Relaxed structures from a DFT study of these cases:
- an N vacancy with added 2 H near the interface of Al2O3 on GaN(0001)
- an N vacancy near the interface of Al2O3 on GaN(0001)

They can include metastable forms and reference structures, such as a clean host or a free molecule. Learned potentials proposed many of the starting structures, and made any amorphous part.

A periodic cell (Al52Ga75H6N74O79, charge +2, net moment 1 μB), relaxed in r2SCAN:
286
Lattice="11.4785 0 0 -0.4415 11.47 0 -0.3313 -0.3754 23.6772" pbc="T T T"
N 7.859 5.492 0.038
N 0.798 10.08 0.043
N 8.737 2.451 0.112
N 2.526 4.001 0.064
N 10.951 4.779 0.135
N 6.539 0.164 0.232
N 0.335 1.68 0.187
N 4.751 6.26 0.173
N 6.963 8.55 0.154
N 3.904 9.355 0.194
N 1.683 7.054 0.257
N 10.045 7.828 0.298
N 9.158 10.887 0.289
Ga 5.161 1.477 0.664
Ga 2.158 2.189 0.686
Ga 7.353 3.733 0.673
Ga 4.313 4.459 0.739
Ga 2.547 10.621 0.743
Ga 8.297 0.725 0.849
Ga 10.472 2.997 0.766
Ga 1.228 5.233 0.797
Ga 9.571 5.999 0.802
Ga 6.557 6.746 0.772
Ga 3.48 7.564 0.82
Ga 0.343 8.349 0.834
Ga 5.669 9.821 0.826
Ga 10.969 11.33 0.798
Ga 8.683 9.081 0.886
N 5.186 1.433 2.66
N 2.111 2.188 2.661
N 10.496 2.957 2.718
N 7.394 3.721 2.677
N 4.309 4.479 2.706
N 1.225 5.249 2.746
N 6.53 6.779 2.736
N 2.541 10.611 2.711
N 10.952 11.362 2.743
N 8.284 0.681 2.779
N 9.604 6.008 2.754
N 3.435 7.551 2.763
N 0.352 8.318 2.775
N 8.719 9.081 2.812
N 5.649 9.844 2.767
Ga 3.433 0.927 3.327
Ga 0.352 1.687 3.343
Ga 5.64 3.204 3.324
Ga 2.554 3.957 3.336
Ga 4.765 6.259 3.346
Ga 6.505 0.175 3.361
Ga 8.72 2.473 3.363
Ga 10.929 4.735 3.364
Ga 7.835 5.489 3.36
Ga 1.671 7.031 3.382
Ga 10.052 7.793 3.38
Ga 6.955 8.558 3.407
Ga 3.871 9.347 3.362
Ga 0.796 10.103 3.39
Ga 9.175 10.874 3.392
N 6.513 0.165 5.318
N 3.426 0.919 5.295
N 0.343 1.677 5.308
N 8.727 2.451 5.326
N 5.641 3.211 5.294
N 2.548 3.953 5.301
N 10.918 4.726 5.324
N 7.84 5.504 5.323
N 4.76 6.273 5.313
N 10.054 7.792 5.343
N 3.87 9.339 5.325
N 0.783 10.091 5.345
N 9.177 10.862 5.349
N 1.659 7.018 5.354
N 6.965 8.571 5.36
Ga 5.187 1.434 5.936
Ga 7.401 3.723 5.949
Ga 4.316 4.483 5.914
Ga 1.209 5.203 5.908
Ga 3.442 7.552 5.915
Ga 0.331 8.312 5.947
Ga 8.28 0.663 5.955
Ga 2.102 2.174 5.95
Ga 10.495 2.936 5.955
Ga 9.601 6.009 5.956
Ga 6.526 6.781 5.957
Ga 8.741 9.076 5.977
Ga 5.638 9.857 5.957
Ga 2.549 10.616 5.951
Ga 10.939 11.373 5.969
N -0.084 -0.118 7.932
N 8.284 0.643 7.918
N 5.176 1.441 7.892
N 2.091 2.169 7.923
N 10.5 2.918 7.924
N 7.408 3.729 7.911
N 4.31 4.505 7.872
N 1.188 5.174 7.889
N 9.598 6.012 7.925
N 6.524 6.803 7.919
N 3.413 7.554 7.907
N 0.348 8.292 7.948
N 8.77 9.064 7.946
N 5.632 9.864 7.917
N 2.542 10.613 7.907
Ga 1.653 6.963 8.306
Ga 8.721 2.426 8.531
Ga 5.63 3.221 8.5
Ga 2.576 3.941 8.499
Ga 10.868 4.706 8.54
Ga 4.755 6.288 8.501
Ga 6.977 8.604 8.529
Ga 3.864 9.355 8.525
Ga 6.504 0.193 8.559
Ga 3.43 0.916 8.558
Ga 0.336 1.646 8.598
Ga 7.83 5.517 8.56
Ga 10.069 7.767 8.593
Ga 0.8 10.09 8.562
Ga 9.189 10.863 8.574
H 1.476 6.56 10.185
N 5.615 3.265 10.436
N 4.71 6.357 10.443
N 6.478 0.269 10.52
N 3.41 0.93 10.52
N 8.717 2.434 10.473
N 2.601 3.956 10.474
N 10.819 4.697 10.529
N 7.802 5.543 10.538
N 7.007 8.661 10.475
N 3.878 9.419 10.47
N 0.824 10.079 10.531
N 9.217 10.871 10.53
N 0.328 1.621 10.602
N 10.166 7.737 10.589
Ga 1.151 5.062 10.944
Ga 7.383 3.712 11.044
Ga 10.441 2.881 11.139
Ga 4.364 4.564 11.074
Ga 6.502 6.873 11.101
Ga 8.798 9.103 11.115
Ga 5.67 9.951 11.094
Ga 8.274 0.663 11.19
Ga 5.129 1.539 11.184
Ga 2.11 2.181 11.152
Ga 3.569 7.713 11.198
Ga 0.43 8.333 11.205
Ga 2.558 10.64 11.196
Ga 9.535 6.003 11.291
Ga -0.528 11.278 11.297
H 8.333 0.583 12.722
O 1.087 4.999 12.787
O 7.306 3.329 12.861
O 4.833 4.797 12.897
O 6.591 7.388 12.868
O 9.09 8.953 12.949
O 5.313 10.025 12.897
O 4.68 1.992 12.972
O 1.835 2.398 12.978
O 3.911 7.536 12.97
O 10.394 2.965 13.076
O -0.253 10.648 13.092
O 2.531 10.765 13.079
O 9.098 6.149 13.153
O 0.506 7.822 13.289
Al 8.149 7.658 13.707
H 1.125 8.469 13.706
Al 5.622 3.319 13.756
Al 0.534 3.493 13.77
Al 8.718 2.905 13.893
Al 4.13 6.053 13.939
Al 5.33 8.436 13.867
Al 0.937 6.211 14.036
Al 4.126 10.93 13.989
Al 10.428 9.312 14.192
Al 1.132 11.137 14.318
Al 2.965 2.358 14.389
O 8.652 1.343 14.767
O 2.532 6.101 14.761
O -0.245 5.156 14.851
Al 9.385 5.739 14.946
O 6.976 8.652 14.874
O 5.554 0.516 15.01
O 4.16 3.612 14.98
O 4.278 9.459 15.012
O 3.099 0.685 15.136
O 5.113 6.874 15.111
O 9.666 7.681 15.1
O 0.428 0.753 15.197
O 6.673 2.999 15.222
O 8.966 4.04 15.164
O 0.698 9.56 15.191
O 1.458 3.079 15.276
O 9.396 10.324 15.286
Al 10.149 0.58 15.416
Al 7.033 1.203 15.618
O 7.568 5.988 15.65
Al 7.92 9.68 15.997
Al 6.521 7.339 16.171
Al 7.462 4.255 16.279
Al 4.524 0.863 16.518
Al 2.523 6.522 16.488
Al 0.702 2.042 16.631
O 7.221 11.127 16.598
Al 4.34 3.964 16.721
Al -0.08 5.16 16.669
O 0.785 6.687 16.682
Al 4.114 9.204 16.709
O 10.363 1.611 16.808
O 2.663 8.233 16.815
O 9.784 5.857 16.925
Al 0.97 8.946 16.868
Al 9.602 7.632 17.054
O 7.961 8.291 17.1
O 6.156 1.495 17.225
O 3.804 2.37 17.265
O 5.921 4.551 17.351
O 3.208 5.206 17.414
O 5.357 8.086 17.381
O 10.747 8.923 17.424
O 0.215 3.663 17.49
O 4.009 10.795 17.488
O 8.519 3.867 17.754
Al 9.508 2.475 18.046
Al 7.117 0.403 18.118
O 1.541 1.394 18.103
O 1.539 9.812 18.434
Al 9.062 5.381 18.708
O 8.501 1.194 18.761
Al 3.31 2.317 18.973
O 9.68 7.213 18.983
Al 5.077 7.69 19.093
Al 10.293 9.356 19.109
Al 1.559 -0.038 19.17
Al 5.891 4.646 19.196
O 5.916 10.814 19.288
O -0.616 11.061 19.279
Al 0.337 3.502 19.371
O 2.166 3.674 19.395
O 10.723 4.984 19.401
Al 2.928 5.33 19.385
O 4.644 6.018 19.405
O 1.648 6.647 19.393
O 3.744 8.825 19.421
O 8.696 10.142 19.358
Al 4.107 10.662 19.401
O 10.572 2.241 19.46
O 3.397 0.596 19.601
Al 1.937 8.451 19.647
Al 9.884 0.532 19.689
O 4.823 3.265 19.653
O 7.534 5.212 19.702
Al -0.215 6.68 19.832
O 6.512 8.108 19.947
Al 7.132 9.7 19.881
O 0.1 8.507 20.072
O 1.586 -0.302 21.122
O 6.738 2.081 21.329
O 0.528 3.643 21.3
O 3.035 5.165 21.302
O 3.975 10.616 21.338
O 9.345 0.644 21.414
O 3.411 2.285 21.545
O 5.8 4.771 21.523
O 2.035 8.627 21.467
Al 5.245 2.933 21.55
O 8.963 3.859 21.576
O 10.769 6.312 21.555
O 7.255 9.765 21.648
Al 3.158 0.455 21.68
Al 7.599 5.132 21.653
O 8.021 6.921 21.729
O 4.831 7.642 21.735
O 10.034 9.266 21.748
Al 2.236 3.649 21.842
Al 0.479 9.587 21.776
Al 8.346 2.136 21.904
Al 10.604 4.514 21.938
Al 6.636 8.075 21.895
Al 4.479 5.898 21.992
Al 3.658 8.994 22.018
Al 8.777 10.487 22.149
Al 9.624 7.53 22.152
H -0.024 1.28 22.843
H 6.246 -0.245 22.888
H 1.354 6.707 22.913
N 3.091 0.504 23.649
N 5.264 2.858 23.644

A periodic cell (Al52Ga75H6N74O79, net moment 1 μB), relaxed in r2SCAN:
286
Lattice="11.4785 0 0 -0.4415 11.47 0 -0.3313 -0.3754 23.6772" pbc="T T T"
N 7.86 5.496 0.033
N 0.794 10.088 0.034
N 8.739 2.456 0.106
N 2.526 4.005 0.074
N 10.952 4.784 0.117
N 6.965 8.555 0.148
N 6.54 0.174 0.228
N 0.336 1.685 0.181
N 4.751 6.265 0.162
N 1.685 7.062 0.245
N 3.908 9.366 0.187
N 10.044 7.834 0.291
N 9.154 10.889 0.283
Ga 5.16 1.484 0.67
Ga 2.158 2.192 0.692
Ga 7.355 3.737 0.671
Ga 4.314 4.467 0.74
Ga 2.545 10.628 0.738
Ga 8.3 0.732 0.849
Ga 10.475 3.005 0.759
Ga 1.224 5.242 0.791
Ga 9.574 6.003 0.794
Ga 6.558 6.751 0.766
Ga 3.483 7.573 0.81
Ga 0.343 8.357 0.827
Ga 5.672 9.829 0.823
Ga 10.966 11.336 0.794
Ga 8.684 9.085 0.884
N 5.185 1.442 2.66
N 2.11 2.195 2.661
N 10.5 2.964 2.709
N 7.394 3.728 2.671
N 4.31 4.487 2.699
N 1.226 5.259 2.733
N 9.607 6.015 2.742
N 6.533 6.788 2.724
N 3.44 7.562 2.747
N 2.539 10.623 2.701
N 10.953 11.371 2.736
N 8.288 0.689 2.775
N 0.353 8.329 2.761
N 8.723 9.09 2.806
N 5.653 9.856 2.757
Ga 3.431 0.935 3.339
Ga 5.639 3.214 3.331
Ga 2.553 3.968 3.338
Ga 4.767 6.268 3.342
Ga 6.507 0.186 3.366
Ga 0.353 1.694 3.353
Ga 8.724 2.482 3.366
Ga 10.932 4.743 3.364
Ga 7.838 5.497 3.357
Ga 1.674 7.042 3.377
Ga 10.057 7.8 3.381
Ga 6.957 8.567 3.404
Ga 3.872 9.361 3.358
Ga 0.796 10.111 3.395
Ga 9.179 10.882 3.398
N 6.516 0.182 5.315
N 3.422 0.93 5.3
N 0.346 1.683 5.312
N 8.731 2.463 5.321
N 5.638 3.223 5.293
N 2.548 3.965 5.289
N 10.921 4.734 5.31
N 7.843 5.513 5.31
N 4.766 6.28 5.292
N 1.667 7.032 5.325
N 10.06 7.8 5.331
N 6.968 8.583 5.347
N 3.871 9.364 5.306
N 0.785 10.099 5.34
N 9.185 10.875 5.347
Ga 5.183 1.446 5.948
Ga 4.309 4.499 5.923
Ga 1.213 5.225 5.917
Ga 3.45 7.569 5.904
Ga 11.392 -0.094 5.995
Ga 8.287 0.675 5.962
Ga 2.102 2.195 5.969
Ga 10.501 2.949 5.966
Ga 7.401 3.734 5.953
Ga 9.606 6.018 5.958
Ga 6.528 6.791 5.953
Ga 0.342 8.313 5.965
Ga 8.748 9.084 5.978
Ga 5.638 9.87 5.956
Ga 2.544 10.624 5.973
N 3.457 7.589 7.844
N 8.292 0.66 7.914
N 5.167 1.455 7.896
N 2.091 2.196 7.933
N 10.504 2.926 7.925
N 7.402 3.738 7.904
N 4.297 4.525 7.872
N 1.186 5.2 7.853
N 9.6 6.017 7.911
N 6.536 6.814 7.901
N 0.356 8.286 7.928
N 8.776 9.078 7.93
N 5.642 9.886 7.902
N 2.529 10.624 7.924
N -0.068 -0.119 7.953
Ga 1.707 6.989 8.39
Ga 8.724 2.445 8.539
Ga 5.616 3.243 8.507
Ga 2.546 3.985 8.535
Ga 10.889 4.725 8.544
Ga 4.759 6.315 8.498
Ga 6.983 8.617 8.52
Ga 3.872 9.371 8.53
Ga 6.508 0.211 8.556
Ga 3.414 0.931 8.584
Ga 0.343 1.655 8.622
Ga 7.835 5.528 8.561
Ga 10.079 7.774 8.599
Ga 0.796 10.051 8.625
Ga 9.195 10.872 8.582
H 1.707 6.604 9.972
N 5.592 3.289 10.434
N 4.745 6.374 10.43
N 6.485 0.294 10.505
N 3.374 0.955 10.54
N 8.711 2.451 10.476
N 2.539 4.04 10.504
N 10.797 4.698 10.519
N 7.79 5.542 10.525
N 6.994 8.679 10.456
N 3.902 9.465 10.466
N 9.217 10.889 10.53
N 0.334 1.624 10.62
N 10.079 7.746 10.56
N 0.805 9.97 10.593
Ga 7.367 3.726 11.048
Ga 1.091 5.261 10.994
Ga 10.447 2.898 11.14
Ga 4.331 4.599 11.076
Ga 6.51 6.886 11.095
Ga 8.779 9.115 11.109
Ga 5.671 9.972 11.067
Ga 8.278 0.679 11.182
Ga 5.121 1.551 11.174
Ga 2.097 2.251 11.193
Ga 3.58 7.729 11.171
Ga 2.531 10.632 11.211
Ga 9.519 6.007 11.279
Ga -0.504 11.257 11.299
Ga 0.315 8.212 11.414
H 1.979 7.675 11.519
H 8.323 0.615 12.715
O 1.084 5.043 12.838
O 4.756 1.98 12.949
O 7.308 3.375 12.873
O 4.78 4.808 12.913
O 6.657 7.398 12.857
O 4.033 7.557 12.944
O 9.105 8.991 12.94
O 5.398 10.023 12.889
O 1.825 2.465 13.035
O 10.385 3.003 13.079
O -0.222 10.723 13.102
O 2.585 10.84 13.101
O 9.069 6.128 13.15
O 0.176 7.886 13.323
Al 5.601 3.335 13.746
Al 8.207 7.683 13.692
Al 0.502 3.592 13.793
Al 5.39 8.411 13.841
Al 8.718 2.91 13.887
Al 4.08 6.1 13.938
Al 4.199 10.884 13.935
Al 0.838 6.377 13.971
Al 10.585 9.249 14.118
Al 1.153 11.181 14.322
Al 2.862 2.426 14.498
O 2.459 6.222 14.739
O 8.644 1.338 14.755
O -0.286 5.22 14.844
Al 9.348 5.728 14.939
O 6.996 8.627 14.883
O 5.521 0.499 15.006
O 4.127 3.625 14.996
O 4.31 9.435 14.99
O 5.118 6.845 15.121
O 9.611 7.626 15.133
O 0.409 0.827 15.158
O 3.027 0.779 15.227
O 6.647 2.99 15.228
O 8.971 4.013 15.194
O 9.453 10.269 15.249
O 0.726 9.691 15.272
Al 10.145 0.532 15.373
O 1.378 3.168 15.352
Al 7.015 1.186 15.593
O 7.55 5.943 15.701
Al 7.974 9.652 15.974
Al 6.526 7.324 16.166
Al 7.458 4.222 16.303
Al 4.486 0.861 16.498
Al 2.454 6.519 16.489
Al 0.641 2 16.63
Al -0.124 5.084 16.643
O 7.241 11.103 16.564
Al 4.343 3.98 16.727
Al 4.095 9.179 16.673
O 10.332 1.473 16.843
O 2.612 8.24 16.843
O 0.769 6.539 16.852
Al 0.99 9.104 16.901
O 9.76 5.826 16.982
Al 9.62 7.61 17.041
O 7.977 8.29 17.123
O 6.142 1.456 17.209
O 3.811 2.387 17.285
O 5.92 4.526 17.382
O 3.226 5.232 17.414
O 5.345 8.08 17.375
O 10.776 8.897 17.446
O 0.031 3.578 17.517
O 3.976 10.774 17.465
O 8.505 3.825 17.784
Al 9.546 2.458 18.037
Al 7.132 0.378 18.083
O 1.51 1.4 18.117
O 1.56 9.86 18.487
Al 9.065 5.361 18.707
O 8.488 1.186 18.763
Al 3.304 2.33 18.975
O 9.697 7.226 19.019
Al 5.071 7.686 19.08
Al 10.271 9.31 19.123
Al 1.532 -0.013 19.207
Al 5.891 4.642 19.208
O 5.902 10.8 19.257
O -0.63 11.028 19.308
Al 0.314 3.471 19.386
O 2.14 3.684 19.358
Al 2.923 5.332 19.371
O 4.644 6.017 19.427
O 3.745 8.82 19.435
O 8.682 10.129 19.361
Al 4.087 10.662 19.365
O 10.56 2.203 19.502
O 10.708 4.962 19.467
O 1.665 6.65 19.453
O 3.392 0.612 19.605
Al 9.861 0.504 19.683
O 4.811 3.272 19.676
O 7.535 5.214 19.71
Al 1.941 8.453 19.659
Al -0.198 6.673 19.831
O 6.503 8.097 19.946
Al 7.112 9.692 19.867
O 0.113 8.511 20.09
O 1.577 -0.276 21.14
O 6.731 2.083 21.338
O 0.535 3.619 21.312
O 3.038 5.146 21.302
O 3.976 10.628 21.327
O 9.324 0.633 21.414
O 5.804 4.773 21.528
O 2.039 8.652 21.477
O 3.404 2.29 21.552
Al 5.24 2.938 21.555
O 8.959 3.857 21.578
O 10.787 6.323 21.568
O 7.237 9.765 21.638
Al 3.162 0.462 21.677
Al 7.601 5.133 21.651
O 8.022 6.922 21.728
O 4.829 7.646 21.742
O 10.021 9.267 21.741
Al 0.473 9.595 21.766
Al 8.345 2.134 21.897
Al 2.234 3.647 21.861
Al 10.606 4.518 21.91
Al 6.633 8.073 21.889
Al 4.476 5.899 21.978
Al 3.666 9.008 22.01
Al 9.627 7.53 22.144
Al 8.761 10.481 22.143
H -0.017 1.286 22.837
H 6.245 -0.23 22.884
H 1.351 6.715 22.902
N 3.093 0.511 23.648
N 5.262 2.863 23.643

A periodic cell (Al52Ga75H6N74O79, charge -2, net moment 1 μB), relaxed in r2SCAN:
286
Lattice="11.4785 0 0 -0.4415 11.47 0 -0.3313 -0.3754 23.6772" pbc="T T T"
N 7.863 5.495 0.022
N 0.793 10.089 0.02
N 8.741 2.458 0.098
N 2.526 4.005 0.067
N 10.954 4.786 0.112
N 6.966 8.555 0.138
N 6.541 0.178 0.217
N 0.336 1.689 0.176
N 4.752 6.264 0.154
N 1.686 7.063 0.236
N 3.91 9.368 0.18
N 10.045 7.834 0.282
N 9.155 10.891 0.275
Ga 5.158 1.486 0.668
Ga 2.157 2.194 0.696
Ga 7.354 3.738 0.671
Ga 4.312 4.466 0.74
Ga 2.543 10.631 0.735
Ga 8.3 0.735 0.848
Ga 10.475 3.009 0.765
Ga 1.225 5.243 0.793
Ga 9.576 6.004 0.797
Ga 6.559 6.751 0.763
Ga 3.483 7.574 0.808
Ga 0.344 8.36 0.824
Ga 5.675 9.834 0.818
Ga 10.968 11.34 0.792
Ga 8.686 9.086 0.882
N 5.181 1.449 2.655
N 2.107 2.206 2.662
N 10.497 2.974 2.712
N 7.39 3.733 2.667
N 4.305 4.491 2.695
N 1.224 5.267 2.73
N 9.607 6.019 2.742
N 6.535 6.793 2.716
N 3.439 7.57 2.74
N 5.655 9.864 2.748
N 2.535 10.633 2.692
N 10.95 11.38 2.732
N 8.286 0.698 2.771
N 0.35 8.336 2.754
N 8.722 9.096 2.801
Ga 3.427 0.944 3.343
Ga 5.634 3.221 3.337
Ga 4.768 6.271 3.338
Ga 3.871 9.374 3.349
Ga 6.505 0.195 3.367
Ga 0.351 1.701 3.361
Ga 8.721 2.49 3.373
Ga 2.547 3.979 3.353
Ga 10.936 4.752 3.38
Ga 7.837 5.502 3.363
Ga 1.671 7.049 3.378
Ga 10.056 7.805 3.387
Ga 6.955 8.573 3.404
Ga 0.793 10.117 3.396
Ga 9.177 10.889 3.401
N 6.513 0.196 5.314
N 3.414 0.946 5.302
N 0.341 1.694 5.318
N 8.727 2.475 5.327
N 5.63 3.232 5.297
N 2.537 3.987 5.308
N 10.93 4.749 5.327
N 7.841 5.518 5.313
N 4.77 6.283 5.28
N 1.667 7.047 5.319
N 10.056 7.806 5.333
N 6.963 8.592 5.343
N 3.872 9.387 5.288
N 0.779 10.107 5.337
N 9.178 10.883 5.346
Ga 4.303 4.512 5.937
Ga 3.458 7.586 5.88
Ga 11.386 -0.086 5.999
Ga 8.282 0.685 5.972
Ga 5.175 1.456 5.957
Ga 2.096 2.213 5.985
Ga 10.498 2.963 5.98
Ga 7.392 3.741 5.964
Ga 1.214 5.261 5.962
Ga 9.603 6.023 5.972
Ga 6.525 6.8 5.957
Ga 0.339 8.32 5.975
Ga 8.743 9.092 5.982
Ga 5.636 9.883 5.957
Ga 2.538 10.635 5.972
N 3.484 7.618 7.785
N 8.281 0.671 7.924
N 5.151 1.466 7.905
N 2.078 2.224 7.949
N 10.496 2.945 7.935
N 7.383 3.741 7.917
N 4.284 4.542 7.886
N 1.186 5.266 7.919
N 9.586 6.016 7.918
N 6.533 6.826 7.901
N 0.342 8.294 7.927
N 8.765 9.087 7.928
N 5.644 9.909 7.899
N 2.518 10.636 7.919
N -0.081 -0.11 7.951
Ga 1.733 7.057 8.448
Ga 5.593 3.253 8.525
Ga 4.749 6.341 8.499
Ga 6.974 8.629 8.526
Ga 3.873 9.383 8.518
Ga 6.494 0.229 8.573
Ga 3.395 0.941 8.591
Ga 0.328 1.661 8.626
Ga 8.716 2.455 8.552
Ga 2.528 4.02 8.573
Ga 10.88 4.741 8.589
Ga 7.821 5.533 8.569
Ga 10.061 7.775 8.61
Ga 0.782 10.053 8.629
Ga 9.185 10.876 8.588
H 2.312 7.171 9.927
N 4.748 6.387 10.432
N 3.91 9.489 10.45
N 6.456 0.315 10.531
N 3.334 0.958 10.549
N 8.681 2.439 10.488
N 5.548 3.286 10.461
N 2.482 4.109 10.53
N 10.742 4.661 10.546
N 7.747 5.526 10.531
N 6.97 8.69 10.461
N 9.2 10.883 10.537
N 0.309 1.6 10.615
N 9.992 7.731 10.553
N 0.788 9.896 10.577
Ga 0.999 5.43 11.034
Ga 10.429 2.877 11.147
Ga 7.335 3.713 11.052
Ga 4.292 4.627 11.079
Ga 6.492 6.893 11.097
Ga 8.764 9.105 11.11
Ga 5.654 9.981 11.065
Ga 8.262 0.671 11.19
Ga 5.061 1.557 11.2
Ga 2.054 2.286 11.161
Ga 3.547 7.748 11.156
Ga 2.495 10.598 11.196
Ga 9.477 5.985 11.266
Ga 0.366 7.934 11.318
Ga -0.496 11.199 11.279
H 2.074 7.919 11.787
H 8.306 0.604 12.724
O 7.288 3.344 12.884
O 4.788 4.82 12.916
O 1.065 4.963 12.87
O 6.681 7.391 12.861
O 4.092 7.542 12.932
O 9.099 8.992 12.949
O 5.407 10.018 12.897
O 4.645 2.037 13.002
O 1.81 2.388 13.014
O 10.38 2.952 13.101
O -0.217 10.72 13.1
O 2.592 10.826 13.093
O 9.055 6.099 13.158
O 0.136 7.825 13.328
Al 8.227 7.668 13.691
Al 5.599 3.362 13.76
Al 0.526 3.512 13.785
Al 5.413 8.401 13.829
Al 8.718 2.887 13.888
Al 4.079 6.106 13.939
Al 4.192 10.848 13.941
Al 0.818 6.327 13.958
Al 10.612 9.232 14.061
Al 1.163 11.169 14.301
Al 2.961 2.384 14.388
O 2.449 6.224 14.731
O 8.649 1.318 14.765
O -0.305 5.213 14.878
Al 9.342 5.704 14.936
O 6.997 8.609 14.892
O 5.531 0.481 14.987
O 4.138 3.64 15.002
O 4.317 9.409 14.994
O 5.114 6.821 15.143
O 9.58 7.594 15.144
O 0.427 0.804 15.153
O 3.056 0.759 15.213
O 6.64 2.972 15.239
O 8.955 3.993 15.198
O 9.474 10.247 15.244
O 1.43 3.13 15.328
O 0.749 9.678 15.26
Al 10.164 0.511 15.361
Al 7.02 1.166 15.585
O 7.543 5.92 15.731
Al 7.992 9.633 15.963
Al 6.525 7.31 16.169
Al 7.453 4.2 16.315
Al 4.49 0.848 16.485
Al 2.45 6.505 16.479
Al 0.678 1.99 16.599
O 7.248 11.078 16.555
Al 4.338 3.971 16.727
Al -0.132 5.081 16.655
Al 4.098 9.159 16.674
O 10.357 1.459 16.827
O 2.614 8.223 16.847
O 0.776 6.52 16.89
Al 0.993 9.093 16.888
O 9.753 5.815 17.007
Al 9.615 7.597 17.032
O 7.979 8.286 17.134
O 6.148 1.428 17.202
O 3.826 2.373 17.286
O 5.918 4.5 17.396
O 3.228 5.226 17.416
O 5.351 8.072 17.382
O 10.782 8.88 17.438
O 0.039 3.562 17.505
O 3.982 10.76 17.458
O 8.512 3.805 17.791
Al 9.571 2.446 18.016
Al 7.148 0.357 18.07
O 1.522 1.389 18.108
O 1.565 9.851 18.475
O 8.505 1.173 18.739
Al 9.067 5.348 18.708
Al 3.309 2.319 18.971
O 9.702 7.231 19.032
Al 5.073 7.677 19.082
Al 10.271 9.289 19.117
Al 1.535 -0.023 19.195
Al 5.892 4.632 19.217
O 5.912 10.79 19.25
O 2.143 3.676 19.346
O 8.686 10.12 19.349
O -0.627 11.013 19.294
Al 0.321 3.463 19.376
Al 2.926 5.323 19.365
O 4.647 6.01 19.424
O 3.75 8.815 19.427
Al 4.095 10.656 19.357
O 10.571 2.191 19.492
O 10.718 4.957 19.455
O 1.674 6.644 19.463
O 3.401 0.602 19.596
Al 9.868 0.493 19.671
O 4.811 3.262 19.679
O 7.539 5.21 19.706
Al 1.947 8.448 19.651
Al -0.19 6.667 19.825
O 6.508 8.087 19.943
Al 7.119 9.679 19.858
O 0.123 8.506 20.083
O 1.581 -0.281 21.123
O 6.738 2.085 21.326
O 0.539 3.616 21.301
O 3.044 5.135 21.294
O 3.983 10.624 21.318
O 9.324 0.628 21.399
O 3.399 2.283 21.541
O 5.808 4.772 21.513
O 2.046 8.654 21.468
Al 5.242 2.932 21.557
O 8.967 3.854 21.567
O 10.791 6.317 21.56
O 7.242 9.76 21.627
Al 3.164 0.457 21.672
Al 7.606 5.131 21.653
O 8.026 6.92 21.719
O 4.83 7.642 21.73
O 10.022 9.263 21.725
Al 0.477 9.592 21.759
Al 8.35 2.132 21.892
Al 2.235 3.641 21.861
Al 10.612 4.515 21.911
Al 6.635 8.069 21.887
Al 4.478 5.894 21.974
Al 3.67 9.007 22.009
Al 9.631 7.526 22.137
Al 8.764 10.479 22.138
H -0.017 1.293 22.831
H 6.246 -0.223 22.873
H 1.351 6.714 22.893
N 3.093 0.511 23.636
N 5.261 2.865 23.628
